Simulation summary

Crystal & Case & Functional & Remark & Contact hyperfine parameter for O-17 [MHz] & ¹⁷O hyperfine tensor eigenvalue closest to zero [MHz] & Intermediate-magnitude principal value of the ¹⁷O hyperfine tensor [MHz] & ¹⁷O hyperfine principal value (largest in magnitude) [MHz] \\
\hline
non-crystalline Ga-Zn oxide of metal composition Ga:Zn = 5:1 & O atom (neighbours Ga at 1.81 Å (which has 3 O), Ga at 1.88 Å (4 O), Ga at 1.97 Å (5 O); 1.96 Å from the defect) at an O vacancy with one H 2.3 Å away (charge 0; as H on metal; the missing O was bonded to 3 Ga; the metals nearest to the vacant site are Ga at 1.6 Å, Ga at 1.7 Å, Ga at 1.9 Å, Zn at 3.2 Å and Ga at 3.3 Å) & HSE06 on r²SCAN geometries & not checked against measurements; a learned potential made the glass; this form is never the stable one in HSE06 & -38.9 & -22.5 & -23.0 & -71.2 \\
amorphous InGaZnO4 & O atom (neighbours Ga at 1.83 Å (which has 3 O), Zn at 1.91 Å (4 O), Zn at 1.97 Å (4 O); 3.16 Å from the defect) at an O vacancy holding one H (charge 0; as H on metal; the missing O was bonded to 1 Ga and 2 Zn; nearest metals Ga at 1.9 Å, Zn at 1.9 Å, Zn at 2.2 Å, Zn at 3.4 Å and Ga at 3.8 Å) & HSE06 on r²SCAN geometries & not checked against measurements; a learned potential made the glass; it may ionize in a larger cell; this form is never the stable one in HSE06 & -88.0 & -78.0 & -79.0 & -108 \\
amorphous oxide with a metal composition of In:Ga:Zn = 1:4:1 & O atom (neighbours Ga at 1.84 Å (which has 4 O), Ga at 1.88 Å (3 O), Ga at 2.12 Å (5 O); 2.75 Å from the defect) at an O vacancy with one H 2.2 Å away (charge 0; as H on metal; the missing O was bonded to 3 Ga; the metals nearest to the vacant site are Ga at 1.6 Å, Ga at 1.7 Å, Ga at 2.4 Å, Ga at 3.7 Å and Ga at 3.7 Å) & LAK on r²SCAN geometries & not checked against measurements; a learned potential made the glass; this form is never the stable one in HSE06 & -35.3 & -25.3 & -25.6 & -55.0 \\
amorphous In-Zn oxide (In:Zn = 5:1) & O atom (neighbours Zn at 1.96 Å (which has 4 O), In at 2.11 Å (5 O), In at 2.20 Å (4 O), In at 2.27 Å (6 O); 2.42 Å from the defect) at an O vacancy with one H 2.6 Å away (charge 0; as H on metal; the missing O was bonded to 3 In; the metals nearest to the vacant site are In at 2.0 Å, In at 2.1 Å, In at 2.3 Å, Zn at 3.3 Å and Zn at 3.3 Å) & r2SCAN & not checked against measurements; a learned potential made the glass; it may ionize in a larger cell; this form is never the stable one in HSE06 & -96.0 & -83.0 & -83.0 & -122 \\
amorphous Ga-Zn oxide (Ga:Zn = 1:2) & O atom (neighbours Ga at 1.83 Å (which has 3 O), Ga at 1.88 Å (4 O), Zn at 1.96 Å (4 O); 3.01 Å from the defect) at an O vacancy holding one H (charge 0; as H on metal; the missing O was bonded to 2 Ga and 1 Zn; nearest metals Zn at 1.7 Å, Ga at 2.1 Å, Ga at 2.1 Å, Ga at 3.4 Å and Zn at 3.4 Å) & r2SCAN & not checked against measurements; a learned potential made the glass; it may ionize in a larger cell; this form is never the stable one in HSE06 & -66.4 & -58.5 & -58.8 & -82.0 \\
non-crystalline Ga-Zn oxide of metal composition Ga:Zn = 2:1 & O atom (neighbours Ga at 1.80 Å (which has 3 O), Ga at 1.84 Å (4 O), Zn at 2.00 Å (4 O); 2.81 Å from the defect) at an O vacancy (charge +1; the missing O was bonded to 2 Ga and 1 Zn; nearest metals Ga at 1.7 Å, Ga at 1.7 Å, Zn at 2.1 Å, Zn at 3.6 Å and Zn at 3.8 Å) & r2SCAN & not checked against measurements; a learned potential made the glass; this form is never the stable one in HSE06 & -34.5 & -24.5 & -24.9 & -54.1 \\
non-crystalline In-Ga oxide of metal composition In:Ga = 1:2 & O atom (neighbours Ga at 1.91 Å (which has 4 O), Ga at 1.92 Å (3 O), In at 2.24 Å (6 O); H at 2.28 Å; 1.93 Å from the defect) at an O vacancy with one H 3.7 Å away (charge 0; as H on metal; the missing O was bonded to 3 Ga; the metals nearest to the vacant site are Ga at 1.7 Å, In at 2.2 Å, In at 2.3 Å, In at 3.0 Å and Ga at 3.4 Å) & LAK on r²SCAN geometries & not checked against measurements; a learned potential made the glass; this form is never the stable one in HSE06 & -80.0 & -68.0 & -69.0 & -104 \\
amorphous oxide with a metal composition of In:Ga:Zn = 1:2:1 & O atom (neighbours Ga at 1.85 Å (which has 3 O), Zn at 1.90 Å (4 O), In at 2.05 Å (5 O); 3.2 Å from the defect) at an O vacancy holding one H (charge 0; as H on metal; the missing O was bonded to 2 Ga and 1 Zn; nearest metals Zn at 1.7 Å, Ga at 1.9 Å, Ga at 1.9 Å, Ga at 3.1 Å and Zn at 3.3 Å) & LAK on r²SCAN geometries & not checked against measurements; a learned potential made the glass; it may ionize in a larger cell; this form is never the stable one in HSE06 & -91.0 & -80.0 & -81.0 & -111 \\
non-crystalline In-Ga oxide of metal composition In:Ga = 1:5 & O atom (neighbours Ga at 1.85 Å (which has 4 O), Ga at 1.95 Å (5 O), In at 2.13 Å (3 O); 2.87 Å from the defect) at an O vacancy (charge +1; the missing O was bonded to 1 In and 2 Ga; nearest metals In at 2.1 Å, Ga at 2.2 Å, Ga at 2.4 Å, Ga at 2.8 Å and Ga at 2.8 Å) & LAK on r²SCAN geometries & not checked against measurements; a learned potential made the glass; this form is never the stable one in HSE06 & -115 & -102 & -103 & -141 \\
amorphous form of Ga2O3 & O atom (neighbours Ga at 1.84 Å (which has 5 O), Ga at 1.90 Å (3 O), Ga at 2.04 Å (5 O); 3.22 Å from the defect) at an O vacancy holding one H (charge 0; as H on metal; the missing O was bonded to 3 Ga; nearest metals Ga at 1.9 Å, Ga at 2.1 Å, Ga at 2.3 Å, Ga at 3.1 Å and Ga at 3.1 Å) & HSE06 on r²SCAN geometries & not checked against measurements; a learned potential made the glass; this form is never the stable one in HSE06 & -143 & -130 & -130 & -170 \\
amorphous In-Zn oxide (In:Zn = 2:1) & O atom (neighbours In at 2.10 Å (which has 6 O), In at 2.11 Å (6 O), Zn at 2.14 Å (5 O), In at 2.18 Å (4 O); 2.85 Å from the defect) at an O vacancy holding one H (charge 0; as H on metal; the missing O was bonded to 2 In and 1 Zn; nearest metals In at 2.1 Å, In at 2.2 Å, Zn at 2.8 Å, In at 3.5 Å and Zn at 3.7 Å) & HSE06 on r²SCAN geometries & not checked against measurements; a learned potential made the glass; it may ionize in a larger cell; this form is never the stable one in HSE06 & -81.0 & -69.0 & -70.0 & -105 \\
non-crystalline Ga-Zn oxide of metal composition Ga:Zn = 1:1 & O atom (neighbours Ga at 1.91 Å (which has 4 O), Ga at 1.94 Å (4 O), Zn at 2.03 Å (4 O), Zn at 2.19 Å (3 O); 3.31 Å from the defect) at an O vacancy holding one H (charge 0; as H on metal; the missing O was bonded to 1 Ga and 3 Zn; nearest metals Zn at 1.7 Å, Zn at 2.0 Å, Ga at 2.2 Å, Zn at 2.7 Å and Zn at 3.0 Å) & r2SCAN & not checked against measurements; a learned potential made the glass; it may ionize in a larger cell; this form is never the stable one in HSE06 & -59.3 & -52.3 & -52.4 & -73.4 \\
amorphous In-Ga-Zn oxide (In:Ga:Zn = 1:1:2) & O atom (neighbours Ga at 1.86 Å (which has 4 O), Ga at 1.89 Å (3 O), Zn at 1.91 Å (4 O); 3.02 Å from the defect) at an O vacancy holding one H (charge 0; as H on metal; the missing O was bonded to 1 In, 1 Ga and 1 Zn; nearest metals In at 2.0 Å, Zn at 2.2 Å, Ga at 2.4 Å, Zn at 3.1 Å and Zn at 3.2 Å) & LAK on r²SCAN geometries & not checked against measurements; a learned potential made the glass; it may ionize in a larger cell; this form is never the stable one in HSE06 & -53.7 & -46.8 & -47.0 & -67.5 \\
amorphous oxide with a metal composition of In:Ga:Zn = 2:3:1 & O atom (neighbours Ga at 1.92 Å (which has 4 O), Zn at 1.98 Å (4 O), In at 2.13 Å (5 O), Ga at 2.17 Å (5 O); 2.05 Å from the defect) at an O vacancy with one H 3.4 Å away (charge 0; as H on metal; the missing O was bonded to 2 In and 2 Ga; the metals nearest to the vacant site are In at 2.2 Å, In at 2.3 Å, Zn at 2.4 Å, In at 2.7 Å and Ga at 3.2 Å) & r2SCAN & not checked against measurements; a learned potential made the glass; this form is never the stable one in HSE06 & -47.5 & -41.2 & -41.6 & -59.7 \\
amorphous oxide with a metal composition of In:Ga:Zn = 1:3:6 & O atom (neighbours Ga at 1.84 Å (which has 4 O), Ga at 1.90 Å (4 O), Zn at 2.00 Å (4 O); 2.46 Å from the defect) at an O vacancy with one H 2.4 Å away (charge 0; as H on metal; the missing O was bonded to 1 Ga and 2 Zn; the metals nearest to the vacant site are Zn at 1.6 Å, Ga at 1.8 Å, Ga at 2.7 Å, Zn at 2.9 Å and Zn at 3.4 Å) & r2SCAN & not checked against measurements; a learned potential made the glass; this form is never the stable one in HSE06 & -33.5 & -25.8 & -26.0 & -48.9 \\